First-principles data

r²SCAN gives hcp Os a bare Drude plasma energy of 8.61 eV, a solar absorptance of an opaque sample of 36 %, a T_vis of a 10 nm film of 22 % and a mean ε2 over 800–2500 nm (interband only, no Drude term) of 18.